Simulation summary

r2SCAN predicts that Sc replacing Ta in gamma-Ba4O9Ta2 in P6_3/m, no. 176 (1 out of 4) has a total spin magnetic moment of the cell of 2 μB and a max. atomic spin moment m_s of 0.415 μB.
PBEsol predicts that a neutral missing F atom in tavorite-type CoFLiO4S (cell size N_atoms = 32) has a total spin magnetic moment of the cell of 11 μB and a max. atomic spin moment m_s of 2.462 μB.
vdW-DF-C09 gives a neutral missing Ga atom in GaIn2P3 in P-4m2, no. 115 (cell size N_atoms = 24) (remark: doubtful) a total spin magnetic moment of the cell of 0.281 μB and a max. atomic spin moment m_s of 0.100 μB.
rMS-RPBEl predicts that neutral antisite Cr on the Li sublattice in CrLiS2 in C2/m, no. 12 (cell size N_atoms = 32) has a total spin magnetic moment of the cell of 5.001 μB and a max. atomic spin moment m_s of 3.752 μB.
mBEEF predicts that Hg substituting for Al (site 2 of 2) in Ga3Al4N7 in C2/m (1 in 16) has a total spin magnetic moment of the cell of 1 μB and a max. atomic spin moment m_s of 0.164 μB.
LDA predicts that a neutral missing Cs atom in CCsO3 in R-3c, no. 167 (cell size N_atoms = 40) (remark: doubtful: the moment doesn't fit the electron count, so bands are partly filled on this k-mesh) has a total spin magnetic moment of the cell of 3.27 μB and a max. atomic spin moment m_s of 0.320 μB.
PBEsol gives F replacing O (6-fold site) in Ca6O8Pt in Fm-3m, no. 225 (1 out of 32) (remark: doubtful) a total spin magnetic moment of the cell of 0.232 μB and a max. atomic spin moment m_s of 0.028 μB.
r2SCAN+rVV10 gives Ge replacing Al in CNAS (Al3Ca3NbO14Si2) (1 out of 6) a total spin magnetic moment of the cell of 1 μB and a max. atomic spin moment m_s of 0.238 μB.
r2SCAN predicts that Hf replacing Lu in Lu2MnSe4 in I4_1/amd, no. 141 (1 out of 8) (remark: doubtful: the moment doesn't fit the electron count, so bands are partly filled on this k-mesh) has a total spin magnetic moment of the cell of 20.56 μB and a max. atomic spin moment m_s of 4.377 μB.
r2SCAN predicts that a neutral missing Sr atom in Ba6PdSr2 in Fm-3m, no. 225 (cell size N_atoms = 36) (remark: doubtful: the moment doesn't fit the electron count, so bands are partly filled on this k-mesh) has a total spin magnetic moment of the cell of 3.743 μB and a max. atomic spin moment m_s of 0.123 μB.
PBEsol predicts that Na replacing Ca in alpha-PbO2-type calcium chloride (1 out of 8) has a total spin magnetic moment of the cell of 0.925 μB and a max. atomic spin moment m_s of 0.103 μB.
PBEsol gives Ge substituting for Bi in Zn2BiVO6 in P-1 (1 in 4) a total spin magnetic moment of the cell of 1 μB and a max. atomic spin moment m_s of 0.161 μB.